Calculated properties

PbHg4Se2Te3 [C2/m]
functional: DFT (PBEsol)
mass per unit volume: 9.722 g cm⁻³
avg. NN distance r_NN: 2.927 Å
a-axis lattice constant: 13.93 Å
unit cell dimension b: 4.189 Å
cell length c: 10.34 Å
∠(a, c) of the conventional cell: 118.6 °

hexagonal TaTi₂C₂ [P6₃/mmc]
functional: DFT (PBEsol)
mass per unit volume: 8.002 g cm⁻³
avg. NN distance r_NN: 2.100 Å
a-axis lattice constant: 3.086 Å
cell length c: 15.13 Å
mean Ta-site bond distance (CN = 6): 2.229 Å